DFT-r2SCAN run on γ-CuTi-type AgTi, In on the Ag site (In_Ag), x_In = 12.5% finished: lattice constant a = 2.920 Å, lattice constant c = 8.166 Å, mean distance from the doped site to its 12 nearest neighbours = 2.949 Å, change in volume per atom = 1.581 %
DFT-PBE run on In in Im-3m, Ag substituting for In, 1 in 32 finished: lattice constant a = 3.800 Å, mean distance from the doped site to its 8 nearest neighbours = 3.111 Å, change in volume per atom = -1.386 %
DFT-r2SCAN run on Nb6AsP5 in C2, Ti on the Nb site (Ti_Nb) (site 4 of 4), substitution level 1/30 finished: lattice constant a = 4.744 Å, lattice constant b = 11.54 Å, lattice constant c = 7.494 Å, mean distance from the doped site to its 6 nearest neighbours = 2.530 Å, change in volume per atom = -0.125 %
DFT-PBE run on cubic Laves phase Pt2Na, Ti on the Na site (Ti_Na), substitution level 1/8 finished: lattice constant a = 7.554 Å, mean distance from the doped site to its 16 nearest neighbours = 3.136 Å, change in volume per atom = -0.846 %